Calculated properties

We ran DFT (r2SCAN) on the (110) surface plane of tetragonal InZnSr4 [No. 123] (film thickness 8.4 Å) and found that its average nearest-neighbor distance is 3.384 Å, its film thickness t from the outermost nuclear positions is 5.836 Å and its min. internuclear distance is 3.243 Å.